First-principles data

| Crystal | Space group | Method | ΔH$_{f}$ [eV atom⁻¹] |
|---|---|---|---|
| Ag2 Ba2 In1 | C2/m, monoclinic | r²SCAN | -0.3 |
| La1 Pd2 Si2 | I4/mmm, tetragonal | r²SCAN | -1.0 |
| Ge3 La6 S2 Se1 | C2/m, monoclinic | r2SCAN+rVV10 | -1.7 |
| Ni1 Pd1 Rh1 Ta1 | Pmmm, orthorhombic | r²SCAN | -0.5 |